Relaxed structures from a DFT study of W(NtBu)2(NMe2)2 adsorbed on Si0.5Ge0.5(100), with OH on each dimer's Si and H on its Ge, on alternate sides of the row

They can include metastable forms and reference structures, such as a clean host or a free molecule. Learned potentials proposed many of the starting structures, and made any amorphous part.

A slab (Ge56H48O8Si56), relaxed in r2SCAN+rVV10 with the first 64 atoms held:
168
Lattice="15.6507 0 0 0 15.6507 0 0 0 28" pbc="T T F"
H 3.106 1.932 5.044
H 12.511 1.949 5.015
H 0.802 1.977 5.049
H 4.72 1.985 5.044
H 7.021 1.953 5.046
H 8.6 1.961 5.017
H 10.97 1.971 5.021
H 14.876 1.952 5.017
H 0.786 5.855 5
H 3.148 5.877 5.029
H 4.722 5.863 5.037
H 7.016 5.871 5.036
H 8.607 5.855 5.006
H 10.966 5.875 5.018
H 12.543 5.861 5.042
H 14.841 5.87 5.036
H 0.775 9.786 5.017
H 3.144 9.796 5.021
H 4.685 9.774 5.015
H 7.051 9.777 5.017
H 8.627 9.803 5.049
H 10.931 9.757 5.044
H 12.545 9.81 5.044
H 14.847 9.778 5.046
H 0.782 13.68 5.006
H 3.14 13.701 5.018
H 4.718 13.687 5.042
H 7.015 13.696 5.036
H 8.612 13.68 5
H 10.973 13.703 5.029
H 12.547 13.688 5.037
H 14.841 13.697 5.036
Si 1.956 1.956 5.959
Si 5.869 1.956 5.959
Ge 9.782 1.956 5.959
Ge 13.694 1.956 5.959
Ge 1.956 5.869 5.959
Si 5.869 5.869 5.959
Ge 9.782 5.869 5.959
Si 13.694 5.869 5.959
Ge 1.956 9.782 5.959
Ge 5.869 9.782 5.959
Si 9.782 9.782 5.959
Si 13.694 9.782 5.959
Ge 1.956 13.694 5.959
Si 5.869 13.694 5.959
Ge 9.782 13.694 5.959
Si 13.694 13.694 5.959
Ge 1.956 0 7.343
Si 5.869 0 7.343
Si 9.782 0 7.343
Si 13.694 0 7.343
Si 1.956 3.913 7.343
Ge 5.869 3.913 7.343
Ge 9.782 3.913 7.343
Ge 13.694 3.913 7.343
Si 1.956 7.825 7.343
Si 5.869 7.825 7.343
Ge 9.782 7.825 7.343
Si 13.694 7.825 7.343
Ge 1.956 11.738 7.343
Ge 5.869 11.738 7.343
Si 9.782 11.738 7.343
Ge 13.694 11.738 7.343
Ge 7.825 0.006 8.721
Ge 0.025 3.923 8.742
Si 11.74 3.933 8.716
Si 3.891 3.958 8.704
Ge 0 7.831 8.722
Si 3.914 7.764 8.676
Si 11.766 7.791 8.689
Ge 7.851 11.748 8.742
Si 3.915 11.759 8.716
Si 11.716 11.784 8.704
Si 3.94 15.617 8.689
Si 11.74 15.591 8.676
Ge 7.822 3.956 8.787
Ge 7.795 7.796 8.761
Ge 15.647 11.782 8.787
Ge 15.619 15.623 8.761
Ge 11.758 1.929 9.991
Ge 3.936 1.95 9.993
Ge 3.933 9.754 9.99
Ge 11.763 9.776 9.991
Si 7.805 1.963 10.066
Si 15.629 1.958 10.06
Si 3.938 5.869 10.133
Si 7.806 9.782 10.06
Si 15.632 9.79 10.065
Si 11.764 13.695 10.132
Si 7.791 5.884 10.227
Ge 11.755 5.869 10.167
Ge 15.641 5.881 10.219
Ge 3.929 13.696 10.167
Ge 7.816 13.707 10.218
Si 15.617 13.711 10.226
Ge 1.947 1.926 11.375
Si 5.877 1.94 11.367
Ge 9.773 1.943 11.379
Si 13.7 1.97 11.363
Ge 1.95 9.772 11.379
Si 5.876 9.793 11.361
Ge 9.775 9.75 11.374
Si 13.703 9.768 11.365
Ge 2.012 5.87 11.614
Si 5.843 5.895 11.575
Ge 9.757 5.898 11.633
Si 13.687 5.869 11.634
Ge 1.931 13.727 11.634
Si 5.863 13.699 11.633
Ge 9.838 13.7 11.611
Si 13.669 13.723 11.573
Si 5.869 0.102 12.846
Si 13.709 0.115 12.816
Si 13.688 3.811 12.842
Si 5.885 7.94 12.817
Si 13.7 7.927 12.837
Si 5.862 11.638 12.835
Si 1.947 0.111 12.921
Ge 1.977 3.8 12.933
Ge 5.847 3.824 12.861
Ge 9.81 3.815 12.936
Si 9.773 7.933 12.921
Ge 1.982 11.644 12.938
Ge 9.805 11.628 12.928
Ge 13.676 11.653 12.86
Ge 9.771 0.092 12.968
Ge 1.96 7.917 12.962
Ge 3.927 0.724 14.126
Si 7.76 0.702 14.141
Si 15.629 0.669 14.081
Ge 11.809 0.773 14.138
Ge 15.599 3.137 14.124
Si 3.939 3.183 14.146
Si 11.808 3.231 14.12
Si 7.806 8.493 14.082
Si 15.601 8.498 14.126
Ge 3.988 8.603 14.142
Ge 11.758 8.551 14.116
Ge 7.775 10.963 14.116
Si 11.767 11.008 14.14
Si 3.984 11.062 14.117
Ge 7.806 3.152 14.166
Ge 15.63 10.961 14.161
O 0.005 0.015 15.607
H 3.97 0.161 15.556
H 11.889 0.235 15.581
H 7.765 3.679 15.61
H 15.563 3.662 15.571
O 11.938 3.888 15.638
O 7.83 7.846 15.61
H 11.809 7.995 15.553
H 4.065 8.063 15.584
H 7.738 11.492 15.565
H 15.589 11.492 15.606
O 4.125 11.725 15.633
O 7.695 0.202 15.721
O 4.079 3.822 15.668
O 15.616 7.847 15.651
O 11.904 11.633 15.671
H 7.321 14.983 15.889
H 6.986 7.8 16.069
H 14.767 7.77 16.095
H 14.817 15.642 16.076
H 11.156 3.846 16.194
H 3.337 11.717 16.182
H 3.331 3.708 16.261
H 11.156 11.501 16.26

The free adsorbate (C12H30N4W), relaxed in r2SCAN+rVV10:
47
C12H30N4W
W 0.454 -0.075 -0.586
C -3.315 1.09 -1.531
C -2.709 0.058 -0.572
C -3.319 -1.323 -0.839
C -2.977 0.475 0.876
N -1.297 -0.013 -0.815
H -3.127 0.8 -2.566
H -2.869 2.071 -1.36
H -4.395 1.166 -1.382
H -2.874 -2.066 -0.175
H -4.399 -1.306 -0.674
H -3.131 -1.628 -1.87
H -2.543 1.457 1.07
H -2.524 -0.243 1.563
H -4.05 0.521 1.075
C 0.75 -1.017 3.171
C 1.189 0.279 2.48
C 0.311 1.444 2.946
C 2.658 0.572 2.809
N 1.066 0.115 1.059
H -0.292 -1.234 2.932
H 1.361 -1.854 2.829
H 0.851 -0.931 4.255
H 0.597 2.361 2.429
H -0.736 1.237 2.726
H 0.419 1.601 4.022
H 3.295 -0.244 2.464
H 2.797 0.69 3.886
H 2.979 1.491 2.316
C 2.207 -2.548 -0.687
N 1.045 -1.846 -1.197
C 0.367 -2.61 -2.228
H 2.95 -2.713 -1.48
H 2.676 -1.98 0.113
H 1.922 -3.535 -0.295
H 1.026 -2.78 -3.091
H -0.522 -2.084 -2.572
H 0.063 -3.594 -1.846
C 0.578 1.973 -2.822
N 1.22 1.376 -1.667
C 2.509 1.982 -1.394
H -0.404 1.535 -2.983
H 1.179 1.825 -3.73
H 0.458 3.057 -2.682
H 2.961 1.54 -0.508
H 2.403 3.064 -1.228
H 3.197 1.844 -2.239
